1. orthorhombic MgCr2O2(PO4)2 (Fddd, #70): r²SCAN+U Fermi-level DOS projected onto Cr 3d orbitals (per eV per Cr atom) 0.29, Fermi-level DOS projected onto P 3p orbitals (per eV per P atom) 0.001, Fermi-level DOS projected onto O 2p orbitals (per eV per O atom) 0.071
2. hexagonal antiperovskite Ba3BiN: r²SCAN+rVV10 ab-plane hole mass 0.47 mₑ, effective hole mass along the crystallographic c axis 0.18 mₑ
3. La4YSc3Se8 (R-3m): DFT-r2SCAN B_0 78 GPa
4. tetragonal intermetallic TaNb2Mo3 (P4/mmm, #123): DFT-r2SCAN lightness (L*) 78, redness (a*) 3, CIE b* -1, CIE 1976 a,b chroma 4
5. rhombohedral sodium lithium manganese fluoride NaLiMn2F6 (R3, #146): DFT-HSE06 highest Mn on-site moment magnitude within atom-centered spheres 4.26 μ_B
6. triclinic potassium mercury scandium chloride KHg2ScCl8 (P-1, #2): r²SCAN+rVV10 electric field gradient V_zz at K -2.12 ×10²¹ V/m², η_Q(K) 0.17, modulus of the potassium nuclear quadrupole coupling e²Qq/h 3.09 MHz, position of the highest-frequency peak in the potassium NQR spectrum 1.55 MHz, electric field gradient V_zz at Sc 4.70 ×10²¹ V/m², η_Q(Sc) 0.51
7. tetragonal intermetallic Ti5TaZn4 (P4/mmm, #123): DFT-r2SCAN relative change in magnetic moment per unit volumetric strain, (dM/M)/(dV/V) 5.31, bulk modulus B 116 GPa
8. trigonal lanthanum silver tin silicide La2Ag2SnSi (P3m1, #156): DFT-r2SCAN Im ε_inter at ħω = 3 eV 11, Im ε_inter at ħω = 5 eV 9.1